Calculated properties

At the CCSD(T)//PBE0-D3(BJ) level, the gas-phase reaction SiMe3(NHEt) → SiMe3(NH2) + C2H4 (remark: not checked against measurements) shows a reaction enthalpy at 298 K of 61.6 kJ/mol.
According to rev-vdW-DF2, the reaction Ti(CH3CH(CH3)O)2* → Ti(CH3CH(CH3)O)* + CH3CH(CH3)O* on N/Ti-terminated TiN(100) (remark: this method missed its lab check) has an activation barrier from the adsorbed reactant of 2.13 eV.
At the ωB97M-V//ωB97X-D3(BJ) level, loss of H⁻ from gaseous SiH₃(OCH₂CF₃)⁻ to give SiH₂(OCH₂CF₃) (remark: not checked against measurements; the ion is at best metastable) shows a dissociation energy at 0 K of 2.49 eV.
At the r2SCAN ΔSCF on r2SCAN+rVV10 geometries level, a C atom (in C2H4; bonded to 2 H and C, and to 2 Ru of the surface; one of 2 alike) of the adsorbed product of the step Et* → CH2=CH2* + H* (earlier: Et is adsorbed alone) on pristine ruthenium (0001) substrate (0.99 nm⁻² coverage) (remark: the product may have lower forms) shows a core-level C 1s binding energy (from the Fermi level, calibrated to one measured line) of 284.31 eV.
According to LDA on r2SCAN+rVV10 geometries, a freestanding rutile-type TiO₂ (P42/mnm) nanosheet with (110) faces and a thickness of 4 cation layers (2×1 surface supercell (38 Å²), each surface carrying 2 additional O as peroxo species) (remark: not checked against measurements) has a surface energy (mean of both faces, relative to the crystal and free O2 at 0 K) of 1.1 J/m2, an energy change from the bare film (per O added as a peroxide, taking up O2, negative if favorable) of 0.375 eV and a magnitude of the difference between its faces' vacuum levels of 0.00 eV.
At the harmonic transition-state theory on RPBE//rev-vdW-DF2 level, the surface reaction SiF₄(ads) → SiF₃(ads) + F(ads) on C49-TiSi₂(021) with Si termination (lattice parameters a < c < b) (remark: DFT didn't follow the whole path) shows a log10 of the forward rate constant in s⁻¹ (200 °C) of 2.9, a log10 of the forward rate constant in s⁻¹ (300 °C) of 4.4, a log10 of the forward rate constant in s⁻¹ (400 °C) of 5.4, a log10 of the backward rate constant in s⁻¹ (300 °C, per site at unit coverages) of 4.2 and a log10 of the reaction probability per collision from the gas (300 °C) of -11.3.
At the rev-vdW-DF2 level, an ordered monolayer of the phosphonic acid C4H11O3P (R-PO(OH)2 → RPO3H* + H*, R = butyl, H* on a surface anion) on clean (001) surface of monoclinic HfO₂ (surface density 2.53 molecules per nm², 2 in each cell) (remark: not checked against measurements; protons moved, so the layer isn't quite the equation's product; includes a rearrangement of the surface) shows a reaction energy per molecule (from the uncoated surface and the gas, negative if favourable) of -4.01 eV and a reaction energy per area (from the uncoated surface and the gas, negative if favourable) of -10.1 eV/nm².
According to HSE06+rVV10 on r2SCAN+rVV10 geometries, Pd adatom on free-standing 1H-MoSe₂ monolayer with a MoSe_3 vacancy cut from the upper face, one Mo removed with three of its Se neighbours (at its adsorption site for approach from above, sheet supercell of 77 atoms) has a highest filled level relative to the vacuum (on the atom's side) of -5.71 eV and a lowest empty level relative to the vacuum (on the atom's side) of -4.74 eV.
According to PBEsol, the tetragonal (P42/nmc) phase of Hf₀.₅Zr₀.₅O₂ doped with Y on 6.25% of cation sites, with 1.56% of the O sites vacant for charge compensation (in-plane cell vectors of the polar phase's (001) plane scaled by 0% biaxial strain, own orientation of lowest energy, one special quasi-random Hf₁₅Zr₁₅Y₂O₆₃ cell) (remark: not checked against measurements; the tetragonal cell is distorted, and is tetragonal only on average) has a shortest edge of the pseudocubic cell of 5.050 Å, a middle edge of the pseudocubic cell of 5.088 Å and a longest edge of the pseudocubic cell of 5.253 Å.
At the PBEsol on HSE06 geometries level, a pair made of a substitutional Ge impurity and a monovacancy (Ge(Si)–v(Si)) in Si (charge -1, spin 3/2, about C3v symmetry, nucleus: Si with 4 Si at 2.36 to 2.37 Å, 2.37 Å from the atom with the most spin, mean of 3 alike) (remark: the ground state is unsure) shows a net spin on the atom (in its Voronoi cell) of 0.045 electrons.
At the RPBE on rescaled r2SCAN geometries level, a free-standing 0.65 nm thick (11-20) film of Pd2Si [P-62m] (10 atomic layers, unlike faces with the top one Pd-terminated and cut 0.44 Å above the next Pd layer, 300 K, current along [0001]) (remark: not checked against measurements) shows a ballistic conductance per width (Fermi level shifted by -0.2 eV) of 4.97 G₀/nm, a ballistic conductance per width (Fermi level shifted by -0.1 eV) of 5.47 G₀/nm, a ballistic conductance per width (Fermi level shifted by +0.1 eV) of 3.81 G₀/nm and a ballistic conductance per width (Fermi level shifted by +0.2 eV) of 3.53 G₀/nm.
At the harmonic transition-state theory on optB88-vdW//rev-vdW-DF2 level, splitting of AlH₂(N(CH₃)₂)* into AlH₂* and N(CH₃)₂* on the Al/Ir termination of IrAl(110) (remark: the same calculation in rev-vdW-DF2 missed its lab check on barriers; a bond is so stretched that an adsorbate may be little more than its pieces) shows a log10 of the forward rate constant in s⁻¹ (200 °C) of 1.7, a log10 of the forward rate constant in s⁻¹ (300 °C) of 3.3, a log10 of the forward rate constant in s⁻¹ (400 °C) of 4.5 and a log10 of the backward rate constant in s⁻¹ (300 °C, per site at unit coverages) of 10.2.